Task: estimate the r2SCAN+rVV10 result for rubidium cerium gold selenide (RbCeAuSe3) (Cmcm, no. 63).
Answer: hole eff. mass (a direction) 0.53 m_e and hole effective mass along c 2.3 m_e

Task: estimate the r2SCAN+rVV10 result for calcium actinium protactinium antimonide (Ca2AcPaSb4) (P2/m, no. 10).
Answer: minimum Pa–Sb interatomic distance 3.06 Å, minimum Ca–Sb interatomic distance 3.14 Å and minimum Ac–Sb interatomic distance 3.29 Å

Q: What does r²SCAN give for intermetallic NbIrCuIn (F-43m, no. 216)?
A: The n(Nb 4d) per atom summed over filled states is 4.3, the occupied Nb 4d band centre relative to the VBM is -2.68 eV, the n(Ir 5d) per atom summed over filled states is 8.0, the occupied Ir 5d band centre relative to the VBM is -3.07 eV, the n(Cu 3d) per atom summed over filled states is 9.7 and the occupied Cu 3d band centre relative to the VBM is -3.01 eV.

Q: What does r²SCAN give for the 151Eu Mössbauer effect in potassium europium tungsten oxide (KEuW2O8) (C2/c, no. 15)?
A: The Eu isomer shift relative to EuF3 is 1.9 mm/s.

Task: estimate the r²SCAN result for TaNb2Rh (Ama2).
Answer: n(Ta 5d) per atom summed over filled states 3.9, tantalum 5d band centre (filled states only, Fermi level at zero) -2.35 eV, n(Nb 4d) per atom summed over filled states 4.2, niobium 4d band centre (filled states only, Fermi level at zero) -2.33 eV, n(Rh 4d) per atom summed over filled states 8.1 and rhodium 4d band centre (filled states only, Fermi level at zero) -3.31 eV

Q: What does r²SCAN give for lithium copper oxide (LiCu3O2) (Ibam, no. 72)?
A: The conduction-band effective mass is 0.28 m_e.

Q: What does r2SCAN+rVV10 give for C3S2Cl4 (P21/c)?
A: The ΔE_f is -0.07 eV per atom.

Q: What does r2SCAN+rVV10 give for SbOF3 (P21/c, no. 14)?
A: The conduction-band effective mass is 0.64 m_e.

Task: estimate the r2SCAN+rVV10 result for C8H5F (P21, no. 4).
Answer: conduction-band effective mass 5.30 m_e

Q: What does r²SCAN give for Ti3PdPt2In2Al (Amm2, no. 38)?
A: The ΔE_f is -0.74 eV per atom.

Q: What does r²SCAN give for intermetallic CaAu5Ga2 (Immm, no. 71)?
A: The ε_1 at 633 nm is -14 and the imaginary relative permittivity (2nk) at 633 nm is 17.

Q: What does r²SCAN give for yttrium nickel silicide (YNiSi3) (I4mm, no. 107)?
A: The V_zz at the Y nucleus is 0.76 ×10²¹ V/m², the electric field gradient asymmetry η at the yttrium nucleus is 0.00, the V_zz at the Ni nucleus is -0.77 ×10²¹ V/m², the electric field gradient asymmetry η at the nickel nucleus is 0.00, the magnitude of e²qQ/h at the Ni site is 3.02 MHz and the highest zero-field quadrupole resonance frequency of the Ni nuclei is 1.51 MHz.